DFT results

At the PBEsol level, Cd6Se3TeS2 [P31m] (remark: doubtful) shows a static dielectric constant ε_0 of 10.8. At the LDA level, orthorhombic MgCu2SiS2Se2 [Fmm2] shows a direction-averaged hole mass m_h (harmonic mean) of 0.443 m_e.